Computed values

r2SCAN gives AlGaAs2 on GaAs at +0% strain, cation first (remark: positive if it keeps its carrier in the second material) a valence-band offset ΔE_v of 0.232 eV and a CB offset of 0.269 eV.